First-principles data

Q: What does r²SCAN+D3(BJ) give for neutral interstitial Ca in cubic Ca2Ge (No. 225) (supercell of 48 atoms, under germanium-rich conditions) (remark: doubtful: it includes the strain energy of another functional's geometry)?
A: The formation energy E_f is 1.82 eV.

Q: What does PET-OMat-S (machine-learned potential) give for a neutral Ni vacancy defect in trigonal FeCo2Ni (No. 156) (pure-element reservoirs, 36-atom supercell)?
A: The formation energy E_f is 1.79 eV.

Q: What does SevenNet-l3i5+D3(BJ) (machine-learned potential) give for a neutral O vacancy defect (5-fold site) in rhombohedral BaSrTi2O6 (No. 160) (pure-element reservoirs, 30-atom supercell)?
A: The formation energy E_f is 5.18 eV.

Task: estimate the LDA result for a neutral Ta vacancy defect (site 2 of 4) in monoclinic Ta5NbN6 (No. 8) (pure-element reservoirs, 24-atom supercell) (remark: doubtful: it includes the strain energy of another functional's geometry).
Answer: formation energy E_f 5.14 eV

Q: What does SevenNet-0 (machine-learned potential) give for a neutral O vacancy defect (site 2 of 2) in orthorhombic Li4TiO4 (No. 63) (pure-element reservoirs, 36-atom supercell)?
A: The formation energy E_f is 6.36 eV.

Q: What does MACE-MPA-0+D3(BJ) (machine-learned potential) give for a neutral Ti vacancy defect in tetragonal Ba2TiO4 (No. 139) (pure-element reservoirs, 35-atom supercell)?
A: The formation energy E_f is 13.62 eV.

Task: estimate the LDA result for a neutral N vacancy defect (next to 1 Ge and 2 Si) in trigonal Ge3Si3N8 (No. 159) (pure-element reservoirs, 28-atom supercell) (remark: doubtful: it includes the strain energy of another functional's geometry).
Answer: formation energy E_f 4.94 eV

Task: estimate the MACE-MPA-0 (machine-learned potential) result for a neutral P vacancy defect (next to 1 Al and 3 In) in CuPt-ordered InAlP2 (No. 160) (pure-element reservoirs, 28-atom supercell).
Answer: formation energy E_f 1.87 eV

Task: estimate the vdW-DF-cx result for a neutral Li vacancy defect (next to 8 Li) in cubic Li3Ag (No. 225) (supercell of 32 atoms, under silver-rich conditions).
Answer: formation energy E_f 0.27 eV

Q: What does SevenNet-l3i5 (machine-learned potential) give for neutral C on the Si site (site 2 of 3) in trigonal HfSiC2 (No. 156) (pure-element reservoirs, 36-atom supercell)?
A: The formation energy E_f is 4.83 eV.

Q: What does LDA give for a neutral O vacancy defect (next to 1 Nb and 2 Ti) in tetragonal TiNbO4 (No. 113) (pure-element reservoirs, 24-atom supercell)?
A: The formation energy E_f is 6.56 eV.

Q: What does PBE give for a neutral O interstitial in Au3Cd (Pm-3m) (32-atom cell, Cd-rich) (remark: doubtful)?
A: The formation energy E_f is 0.53 eV.

Q: What does PET-OMAD-S (machine-learned potential) give for a neutral Pt-on-Mg antisite in LiMgPt4 (P-6) (36-atom cell, from the pure elements)?
A: The formation energy E_f is 1.61 eV.

Q: What does MACE-MPA-0 (machine-learned potential) give for a neutral C interstitial in HfZrCN (Pmn21) (32-atom cell, from the pure elements)?
A: The formation energy E_f is 4.06 eV.

Task: estimate the PBEsol result for a neutral Ti vacancy in L12 TiZn3 (Pm-3m) (32-atom cell, Ti-rich).
Answer: formation energy E_f 2.18 eV

Task: estimate the r2SCAN result for neutral P on the Ga site (next to 1 As and 3 P) in CuPt-ordered Ga2PAs (pure-element reservoirs, 28-atom supercell) (remark: doubtful: it includes the strain energy of another functional's geometry).
Answer: formation energy E_f 2.97 eV

Q: What does PET-OMAD-S+D3(BJ) (machine-learned potential) give for a neutral O vacancy defect (site 6 of 8) in triclinic SiO2 (No. 1) (supercell of 24 atoms, under silicon-rich conditions)?
A: The formation energy E_f is 1.07 eV.

Task: estimate the MACE-MPA-0 (machine-learned potential) result for a neutral O vacancy defect (site 1 of 8) in monoclinic MgZnAl4O8 (No. 8) (pure-element reservoirs, 28-atom supercell).
Answer: formation energy E_f 7.17 eV

Task: estimate the PET-MAD-S 1.6 (machine-learned potential) result for a neutral Ge vacancy defect (site 2 of 2) in hexagonal SiGe (No. 186) (supercell of 32 atoms, under silicon-rich conditions).
Answer: formation energy E_f 3.05 eV

Q: What does AM05 give for neutral Hf on the W site in cubic HfTiW4 (No. 216) (pure-element reservoirs, 24-atom supercell) (remark: doubtful: it includes the strain energy of another functional's geometry)?
A: The formation energy E_f is 0.55 eV.

Q: What does SevenNet-l3i5 (machine-learned potential) give for a neutral Se vacancy defect (next to 3 W) in hexagonal WVSe4 (No. 187) (pure-element reservoirs, 24-atom supercell) (remark: doubtful: it includes the strain energy of another functional's geometry)?
A: The formation energy E_f is 2.27 eV.

Task: estimate the r²SCAN+D3(BJ) result for a neutral S vacancy defect (next to 3 Hf) in trigonal HfNbS4 (No. 164) (pure-element reservoirs, 24-atom supercell).
Answer: formation energy E_f 4.37 eV

Q: What does LDA give for neutral Ga on the Al site in rhombohedral AlGaO3 (No. 161) (pure-element reservoirs, 40-atom supercell)?
A: The formation energy E_f is 3.18 eV.

Task: estimate the PBE result for a neutral Al-on-Sc antisite (site 2 of 2) in YScAlN3 (C2/m) (36-atom cell, from the pure elements).
Answer: formation energy E_f 1.89 eV

Q: What does LDA give for the neutral F interstitial in beta-InCl (supercell of 24 atoms, under chlorine-rich conditions)?
A: The formation energy E_f is -2.80 eV.

Task: estimate the PET-OMat-S (machine-learned potential) result for a neutral Zn vacancy defect in Zn2SiO4-II (pure-element reservoirs, 28-atom supercell).
Answer: formation energy E_f 6.14 eV

Q: What does rev-vdW-DF2 give for neutral W on the Se site in 2H-WSe2 ((0001) biaxial strain ε = +0.5%, 24-atom cell, W-rich limit) (remark: doubtful: the run may have ended in a false, metastable or unconverged electronic or spin state)?
A: The formation energy E_f is 4.91 eV.

Task: estimate the PBE result for neutral Li on the Ru site in tetragonal LiRuSn4 (No. 140) (pure-element reservoirs, 24-atom supercell).
Answer: formation energy E_f 0.72 eV

Q: What does PET-MAD-S 1.6 (machine-learned potential) give for a neutral C vacancy defect in trigonal Si2Ge5C (No. 156) (pure-element reservoirs, 32-atom supercell)?
A: The formation energy E_f is -0.35 eV.

Task: estimate the r2SCAN result for a neutral Ti vacancy defect (site 2 of 4) in monoclinic Ti2SiGe (No. 11) (pure-element reservoirs, 32-atom supercell) (remark: doubtful: it includes the strain energy of another functional's geometry).
Answer: formation energy E_f 3.14 eV

Task: estimate the PBEsol result for neutral interstitial Si in hexagonal Y2Sc2Si3 (No. 187) (pure-element reservoirs, 28-atom supercell).
Answer: formation energy E_f -1.19 eV

Q: What does SevenNet-0+D3(BJ) (machine-learned potential) give for neutral Te on the Se site (next to 1 Bi and 2 Sb) in triclinic Bi2Sb2Se3Te3 (No. 1) (pure-element reservoirs, 30-atom supercell)?
A: The formation energy E_f is 0.20 eV.